First-principles data

Calculations on yavapaiite (potassium iron(III) sulfate) with r2SCAN+U shifted to the HSE06 gap yield a photon energy hν at the 1 per micron onset of direct absorption of 3.79 eV, a calculated absorption onset relative to the band gap of 0.12 eV, a photon energy hν at the 10 per micron onset of direct absorption of 3.93 eV, a direct absorption coefficient at 589 nm of 0.00 per μm and an ideal PCE at 0.5 μm absorber thickness (direct transitions only) of 0.4 %.
Calculations on manganese(III) hydrogen pyrophosphate (MnHP2O7) [P21/c] with r2SCAN+U shifted to the HSE06 gap yield a photon energy hν at the 1 per micron onset of direct absorption of 3.79 eV, a calculated absorption onset relative to the band gap of 0.03 eV, a photon energy hν at the 10 per micron onset of direct absorption of 4.25 eV, a direct absorption coefficient at 589 nm of 0.00 per μm and an ideal PCE at 0.5 μm absorber thickness (direct transitions only) of 0.3 %.
With r2SCAN+rVV10 shifted to the HSE06 gap, we obtain for C12H8CdI2N4O [P21] a photon energy hν at the 1 per micron onset of direct absorption of 2.95 eV, a calculated absorption onset relative to the band gap of 0.10 eV, a photon energy hν at the 10 per micron onset of direct absorption of 3.86 eV, a direct absorption coefficient at 589 nm of 0.00 per μm and an ideal PCE at 0.5 μm absorber thickness (direct transitions only) of 4.7 %.
Calculations on C12H12N8NiO [P-1] with r2SCAN+rVV10 shifted to the HSE06 gap yield a photon energy hν at the 1 per micron onset of direct absorption of 5.46 eV, a calculated absorption onset relative to the band gap of 0.31 eV, a photon energy hν at the 10 per micron onset of direct absorption of 5.51 eV, a direct absorption coefficient at 589 nm of 0.00 per μm and an ideal PCE at 0.5 μm absorber thickness (direct transitions only) of 0.0 %.
With r2SCAN shifted to the HSE06 gap, we obtain for the lead holmium sulfide PbHo2S4 [Pnma] (remark: 4f levels left out) a photon energy hν at the 1 per micron onset of direct absorption of 3.47 eV, a calculated absorption onset relative to the band gap of 0.34 eV, a photon energy hν at the 10 per micron onset of direct absorption of 3.77 eV, a direct absorption coefficient at 589 nm of 0.00 per μm and an ideal PCE at 0.5 μm absorber thickness (direct transitions only) of 1.3 %.
Calculations on MgK2Br2Cl2 [I4/mmm] with r2SCAN+rVV10 shifted to the HSE06 gap yield a photon energy hν at the 1 per micron onset of direct absorption of 5.87 eV, a calculated absorption onset relative to the band gap of 0.13 eV, a photon energy hν at the 10 per micron onset of direct absorption of 6.77 eV, a direct absorption coefficient at 589 nm of 0.00 per μm and an ideal PCE at 0.5 μm absorber thickness (direct transitions only) of 0.0 %.
Calculations on MnHfCl6 [R-3] with r2SCAN+U+rVV10 shifted to the HSE06 gap yield a photon energy hν at the 1 per micron onset of direct absorption of 4.57 eV, a calculated absorption onset relative to the band gap of 0.06 eV, a photon energy hν at the 10 per micron onset of direct absorption of 4.82 eV, a direct absorption coefficient at 589 nm of 0.00 per μm and an ideal PCE at 0.5 μm absorber thickness (direct transitions only) of 0.0 %.
With r2SCAN+rVV10 shifted to the HSE06 gap, we obtain for C9H14ClNO4 [P-1] a photon energy hν at the 1 per micron onset of direct absorption of 5.54 eV, a calculated absorption onset relative to the band gap of 0.11 eV, a photon energy hν at the 10 per micron onset of direct absorption of 5.54 eV, a direct absorption coefficient at 589 nm of 0.00 per μm and an ideal PCE at 0.5 μm absorber thickness (direct transitions only) of 0.0 %.
With r2SCAN+rVV10 shifted to the HSE06 gap, we obtain for C5H9Al3FN2O12P3 [P-1] a photon energy hν at the 1 per micron onset of direct absorption of 6.04 eV, a calculated absorption onset relative to the band gap of 0.20 eV, a photon energy hν at the 10 per micron onset of direct absorption of 6.08 eV, a direct absorption coefficient at 589 nm of 0.00 per μm and an ideal PCE at 0.5 μm absorber thickness (direct transitions only) of 0.0 %.
Calculations on KLuW (KLuW2O8) [C2/c] with r2SCAN shifted to the HSE06 gap yield a photon energy hν at the 1 per micron onset of direct absorption of 5.20 eV, a calculated absorption onset relative to the band gap of 0.13 eV, a photon energy hν at the 10 per micron onset of direct absorption of 5.36 eV, a direct absorption coefficient at 589 nm of 0.00 per μm and an ideal PCE at 0.5 μm absorber thickness (direct transitions only) of 0.0 %.
With r2SCAN+rVV10 shifted to the HSE06 gap, we obtain for C14H16N2O6Zn [P21/c] a photon energy hν at the 1 per micron onset of direct absorption of 4.91 eV, a calculated absorption onset relative to the band gap of 0.06 eV, a photon energy hν at the 10 per micron onset of direct absorption of 5.30 eV, a direct absorption coefficient at 589 nm of 0.00 per μm and an ideal PCE at 0.5 μm absorber thickness (direct transitions only) of 0.0 %.
With r2SCAN+rVV10 shifted to the HSE06 gap, we obtain for phosphonium bromide (PH4Br) [P4/nmm] a photon energy hν at the 1 per micron onset of direct absorption of 5.47 eV, a calculated absorption onset relative to the band gap of 0.16 eV, a photon energy hν at the 10 per micron onset of direct absorption of 5.68 eV, a direct absorption coefficient at 589 nm of 0.00 per μm and an ideal PCE at 0.5 μm absorber thickness (direct transitions only) of 0.0 %.
With r2SCAN+rVV10 shifted to the HSE06 gap, we obtain for the rubidium lithium rhenium chloride RbLiReCl6 [P-31c] a photon energy hν at the 1 per micron onset of direct absorption of 3.23 eV, a calculated absorption onset relative to the band gap of 0.11 eV, a photon energy hν at the 10 per micron onset of direct absorption of 4.62 eV, a direct absorption coefficient at 589 nm of 0.00 per μm and an ideal PCE at 0.5 μm absorber thickness (direct transitions only) of 1.6 %.
Calculations on CuOF2 [C2/m] with r2SCAN+rVV10 shifted to the HSE06 gap yield a photon energy hν at the 1 per micron onset of direct absorption of 3.82 eV, a calculated absorption onset relative to the band gap of 0.02 eV, a photon energy hν at the 10 per micron onset of direct absorption of 5.69 eV, a direct absorption coefficient at 589 nm of 0.00 per μm and an ideal PCE at 0.5 μm absorber thickness (direct transitions only) of 0.2 %.
With r2SCAN+rVV10 shifted to the HSE06 gap, we obtain for the radium strontium chloride RaSrCl4 [P4/mmm] a photon energy hν at the 1 per micron onset of direct absorption of 6.56 eV, a calculated absorption onset relative to the band gap of 0.23 eV, a photon energy hν at the 10 per micron onset of direct absorption of 7.58 eV, a direct absorption coefficient at 589 nm of 0.00 per μm and an ideal PCE at 0.5 μm absorber thickness (direct transitions only) of 0.0 %.
With r2SCAN shifted to the HSE06 gap, we obtain for Na2HoTmS4 [P2/m] (remark: 4f levels left out) a photon energy hν at the 1 per micron onset of direct absorption of 4.09 eV, a calculated absorption onset relative to the band gap of 0.85 eV, a photon energy hν at the 10 per micron onset of direct absorption of 4.16 eV, a direct absorption coefficient at 589 nm of 0.00 per μm and an ideal PCE at 0.5 μm absorber thickness (direct transitions only) of 0.0 %.
Calculations on C7H17EuO11 [P-1] with r2SCAN+rVV10 shifted to the HSE06 gap yield a photon energy hν at the 1 per micron onset of direct absorption of 3.17 eV, a calculated absorption onset relative to the band gap of 0.00 eV, a photon energy hν at the 10 per micron onset of direct absorption of 3.20 eV, a direct absorption coefficient at 589 nm of 0.00 per μm and an ideal PCE at 0.5 μm absorber thickness (direct transitions only) of 2.9 %.
Calculations on C7H7NO6Zn [C2/c] with r2SCAN+rVV10 shifted to the HSE06 gap yield a photon energy hν at the 1 per micron onset of direct absorption of 5.08 eV, a calculated absorption onset relative to the band gap of 0.29 eV, a photon energy hν at the 10 per micron onset of direct absorption of 5.63 eV, a direct absorption coefficient at 589 nm of 0.00 per μm and an ideal PCE at 0.5 μm absorber thickness (direct transitions only) of 0.0 %.
Calculations on Bi3AgO4Cl2 [Amm2] with r2SCAN shifted to the HSE06 gap yield a photon energy hν at the 1 per micron onset of direct absorption of 3.61 eV, a calculated absorption onset relative to the band gap of 0.50 eV, a photon energy hν at the 10 per micron onset of direct absorption of 4.73 eV, a direct absorption coefficient at 589 nm of 0.00 per μm and an ideal PCE at 0.5 μm absorber thickness (direct transitions only) of 0.9 %.
Calculations on lithium lanthanum orthosilicate (LiLaSiO4) [P21/c] with r2SCAN shifted to the HSE06 gap yield a photon energy hν at the 1 per micron onset of direct absorption of 6.88 eV, a calculated absorption onset relative to the band gap of 0.51 eV, a photon energy hν at the 10 per micron onset of direct absorption of 7.25 eV, a direct absorption coefficient at 589 nm of 0.00 per μm and an ideal PCE at 0.5 μm absorber thickness (direct transitions only) of 0.0 %.
Calculations on ReAcO4F2 [P1] with r2SCAN shifted to the HSE06 gap yield a photon energy hν at the 1 per micron onset of direct absorption of 5.83 eV, a calculated absorption onset relative to the band gap of 0.05 eV, a photon energy hν at the 10 per micron onset of direct absorption of 5.92 eV, a direct absorption coefficient at 589 nm of 0.00 per μm and an ideal PCE at 0.5 μm absorber thickness (direct transitions only) of 0.0 %.
With r2SCAN+rVV10 shifted to the HSE06 gap, we obtain for the francium potassium sulfide FrKS [P4/nmm] a photon energy hν at the 1 per micron onset of direct absorption of 3.26 eV, a calculated absorption onset relative to the band gap of 0.31 eV, a photon energy hν at the 10 per micron onset of direct absorption of 3.89 eV, a direct absorption coefficient at 589 nm of 0.00 per μm and an ideal PCE at 0.5 μm absorber thickness (direct transitions only) of 2.2 %.
With r2SCAN shifted to the HSE06 gap, we obtain for NaCaBe2(BO3)2F [Cc] a photon energy hν at the 1 per micron onset of direct absorption of 7.50 eV, a calculated absorption onset relative to the band gap of 0.47 eV, a photon energy hν at the 10 per micron onset of direct absorption of 8.57 eV, a direct absorption coefficient at 589 nm of 0.00 per μm and an ideal PCE at 0.5 μm absorber thickness (direct transitions only) of 0.0 %.
With r2SCAN+rVV10 shifted to the HSE06 gap, we obtain for C10H21NO7 [P21] a photon energy hν at the 1 per micron onset of direct absorption of 6.66 eV, a calculated absorption onset relative to the band gap of 0.14 eV, a photon energy hν at the 10 per micron onset of direct absorption of 7.02 eV, a direct absorption coefficient at 589 nm of 0.00 per μm and an ideal PCE at 0.5 μm absorber thickness (direct transitions only) of 0.0 %.
With r2SCAN+rVV10 shifted to the HSE06 gap, we obtain for CsPH [P1] a photon energy hν at the 1 per micron onset of direct absorption of 2.92 eV, a calculated absorption onset relative to the band gap of 0.22 eV, a photon energy hν at the 10 per micron onset of direct absorption of 3.33 eV, a direct absorption coefficient at 589 nm of 0.00 per μm and an ideal PCE at 0.5 μm absorber thickness (direct transitions only) of 5.1 %.
Calculations on Cm2O2(CN2) [P-3m1] with r2SCAN shifted to the HSE06 gap yield a photon energy hν at the 1 per micron onset of direct absorption of 4.72 eV, a calculated absorption onset relative to the band gap of 0.15 eV, a photon energy hν at the 10 per micron onset of direct absorption of 4.90 eV, a direct absorption coefficient at 589 nm of 0.00 per μm and an ideal PCE at 0.5 μm absorber thickness (direct transitions only) of 0.0 %.
With r2SCAN+rVV10 shifted to the HSE06 gap, we obtain for the cesium barium lead chloride Cs3BaPb2Cl9 [P-3m1] a photon energy hν at the 1 per micron onset of direct absorption of 4.25 eV, a calculated absorption onset relative to the band gap of 0.08 eV, a photon energy hν at the 10 per micron onset of direct absorption of 4.58 eV, a direct absorption coefficient at 589 nm of 0.00 per μm and an ideal PCE at 0.5 μm absorber thickness (direct transitions only) of 0.0 %.
Calculations on cobalt orthoborate (Co3(BO3)2) [P21212] with r2SCAN+U shifted to the HSE06 gap yield a photon energy hν at the 1 per micron onset of direct absorption of 4.47 eV, a calculated absorption onset relative to the band gap of 0.23 eV, a photon energy hν at the 10 per micron onset of direct absorption of 5.62 eV, a direct absorption coefficient at 589 nm of 0.00 per μm and an ideal PCE at 0.5 μm absorber thickness (direct transitions only) of 0.0 %.
With r2SCAN shifted to the HSE06 gap, we obtain for Nb3Ba5O3F20 [P63/m] a photon energy hν at the 1 per micron onset of direct absorption of 3.11 eV, a calculated absorption onset relative to the band gap of 0.15 eV, a photon energy hν at the 10 per micron onset of direct absorption of 5.10 eV, a direct absorption coefficient at 589 nm of 0.00 per μm and an ideal PCE at 0.5 μm absorber thickness (direct transitions only) of 2.0 %.
Calculations on ZrNa8Si6O18 [R-3m] with r2SCAN shifted to the HSE06 gap yield a photon energy hν at the 1 per micron onset of direct absorption of 6.74 eV, a calculated absorption onset relative to the band gap of 0.45 eV, a photon energy hν at the 10 per micron onset of direct absorption of 6.81 eV, a direct absorption coefficient at 589 nm of 0.00 per μm and an ideal PCE at 0.5 μm absorber thickness (direct transitions only) of 0.0 %.
With r2SCAN shifted to the HSE06 gap, we obtain for Cs3HSe2O8 phase III a photon energy hν at the 1 per micron onset of direct absorption of 6.78 eV, a calculated absorption onset relative to the band gap of 0.71 eV, a photon energy hν at the 10 per micron onset of direct absorption of 7.19 eV, a direct absorption coefficient at 589 nm of 0.00 per μm and an ideal PCE at 0.5 μm absorber thickness (direct transitions only) of 0.0 %.
With r2SCAN+U shifted to the HSE06 gap, we obtain for Co2ZnSbO6 [P1] a photon energy hν at the 1 per micron onset of direct absorption of 3.23 eV, a calculated absorption onset relative to the band gap of 0.08 eV, a photon energy hν at the 10 per micron onset of direct absorption of 3.31 eV, a direct absorption coefficient at 589 nm of 0.00 per μm and an ideal PCE at 0.5 μm absorber thickness (direct transitions only) of 2.6 %.